Calculations on orthorhombic Mo₃NbTi₂ (No. 38) with GGA-PBEsol yield a lowest ω_opt(Γ) (< 0 if imaginary) of 125.2 cm^-1. Calculations on rhombohedral GeSc₂Te (No. 160) with PET-OMAD-S (machine-learned potential) yield a lowest ω_opt(Γ) (< 0 if imaginary) of 117.9 cm^-1. With PET-OMat-S (machine-learned potential), we obtain for orthorhombic Cd₂MgSSe₂ (No. 71) a lowest ω_opt(Γ) (< 0 if imaginary) of 45.78 cm^-1. With PET-MAD-S 1.6 (machine-learned potential), we obtain for tetragonal AgLiMoO₄ (No. 82) a lowest ω_opt(Γ) (< 0 if imaginary) of 66.74 cm^-1. Calculations on Nb3PdS6 (R-3) with GGA-PBEsol yield a lowest ω_opt(Γ) (< 0 if imaginary) of 49.47 cm^-1. With MACE-MPA-0 (machine-learned potential), we obtain for monoclinic Ba₂Cu₂O₃ (No. 12) a lowest ω_opt(Γ) (< 0 if imaginary) of 48.99 cm^-1. With MACE-MPA-0 (machine-learned potential), we obtain for Mn3Pt2Ni5 (Pmmm) (remark: doubtful: it relaxed to a cell whose proportions differ from the given one's by over 8%) a lowest ω_opt(Γ) (< 0 if imaginary) of 54.39 cm^-1. With GGA-PBEsol, we obtain for trigonal MgSb₂Zr (No. 164) a lowest ω_opt(Γ) (< 0 if imaginary) of 117.9 cm^-1.